DFT results

Sc2IrCo (space group Fm-3m) by HSE06 -> electronic DOS in a window of about ±0.2 eV centered on the Fermi energy 0.345 states/eV per atom, spin polarisation in the vicinity of the Fermi level -3.64 %, maximum local spin moment 1.577 μB
In3Al3N2As4 (space group P3m1), neutral missing Al atom (site 1 of 3), 36-atom cell, from the pure elements by r2SCAN -> defect formation energy 3.9 eV